We ran vdW-DF-C09 on a neutral missing I atom in a sheet of Mg₂MnI₆ (36-atom cell) and found that its work function is 3.71 eV.
We ran BEEF-vdW on the (110) La₂O surface [P4/mmm, no. 123] (5.1 Å film) and found that its work function is 2.60 eV.
We ran r2SCAN+SOC on the (001) surface of Nb5In2 [C2/m] (14.7 Å film) and found that its work function is 3.81 eV.
We ran r2SCAN on a (101) film of Zr4GaSi (about 8 Å thick (on the ordered crystal's own axes)) and found that its work function is 3.46 eV.
When the (11-20) BaSrZnAl surface [R3m, no. 160] (6.7 Å film) is calculated with r2SCAN, the work function is 2.84 eV.
We ran HISS on the (100) surface of CaMgIn [P4/nmm] (13.3 Å film) and found that its work function is 3.23 eV.
We ran LDA on a freestanding sheet of RhMnSe₄ [P2/m, no. 10] (2 layers) and found that its work function is 5.63 eV.
When the (110) Ta₅W₄Ru surface [P4/mmm, no. 123] (9.0 Å film) is calculated with HSE06, the work function is 4.84 eV.
When the (110) surface of SrY4In5 [P4/mmm] (10.6 Å film) is calculated with r2SCAN+SOC, the work function is 3.48 eV.
We ran r2SCAN on the (110) TiNbC₂ surface [P4/mmm, no. 123] (4.4 Å film) (remark: doubtful) and found that its work function is 3.49 eV.
We ran r2SCAN on a (10-10)-cut slab of Hf₂Si (about 12 Å thick, with Ti for the outermost Hf) (remark: doubtful) and found that its work function is 3.83 eV.
We ran LDA on the (110) surface of NiSn6Bi [C2/m] (17.1 Å film) and found that its work function is 4.44 eV.
We ran HSE06 on the (001) InSnSe₃ surface [P-1, no. 2] (21.6 Å film) and found that its work function is 5.35 eV.
When Bi replacing Hf in a sheet of HfZr₂S₆ (1 in 4) is calculated with PBEsol, the work function is 6.57 eV.
When a (110) film of Sc2PtPd (about 9 Å thick, with Li for the outermost Pd) is calculated with r2SCAN, the work function is 3.69 eV.
We ran PBEsol+SOC on the (100) Rh₄Co surface [C2/m, no. 12] (11.4 Å film) and found that its work function is 4.97 eV.
When a (10-10) film of TaMoFe4 (about 8 Å thick) is calculated with PBEsol, the work function is 4.44 eV.
We ran r2SCAN on the (11-20) surface of Ni3Si4 [R-3m] (9.0 Å film) and found that its work function is 4.92 eV.
We ran r2SCAN+SOC on the (001) surface of Rh5In6 [Immm] (20.3 Å film) and found that its work function is 4.46 eV.
When the (001) Pt₈Te surface [I4/mmm, no. 139] (5.9 Å film) is calculated with r2SCAN, the work function is 5.45 eV.
When the (100) surface of GdMn2Si2 [I4/mmm] (7.7 Å film) is calculated with HSE03 (remark: doubtful), the work function is 4.13 eV.
When a (100) film of FePt2Ni8 (about 12 Å thick (on the ordered crystal's own axes), with Co for the outermost Pt) is calculated with PBEsol, the work function is 4.50 eV.
When the (11-20) Ni₃GeSi surface [P-6m2, no. 187] (5.7 Å film) is calculated with HSE06, the work function is 4.86 eV.
We ran PBEsol on a (11-20)-cut slab of BaLaPd₂Ga₂ (about 9 Å thick, with Al for the outermost Ga) and found that its work function is 3.04 eV.
We ran HSE06 on the (10-10) Ca₂RhIn₃ surface [P6₃/mmc, no. 194] (5.1 Å film) and found that its work function is 3.10 eV.
We ran HSE06 on the (101) BaRh₂B₂ surface [I4/mmm, no. 139] (3.7 Å film) and found that its work function is 3.97 eV.
When the (100) surface of VRh [Cmmm] (17.3 Å film) is calculated with r2SCAN+SOC, the work function is 4.59 eV.
When a freestanding sheet of ZrSnTe₂S₂ is calculated with HSE12s (remark: doubtful: this k-mesh is coarse for a metal), the work function is 5.56 eV.
When the (100) SrCaNb₂O₆ surface [I-42m, no. 121] (8.4 Å film) is calculated with HSE12s, the work function is 2.63 eV.
When a (101)-cut slab of PdAuAl₄ (about 14 Å thick ({111} on the underlying cubic axes), with In for the outermost Al) is calculated with r2SCAN, the work function is 3.96 eV.
When a (111)-cut slab of Fr₂WBr₆ (about 12 Å thick (on the ordered crystal's own axes), with I for the outermost Br) is calculated with optB86b-vdW, the work function is 4.30 eV.
When the (001) PtS₂ surface [Fd-3m, no. 227] (5.0 Å film) is calculated with TPSS, the work function is 5.62 eV.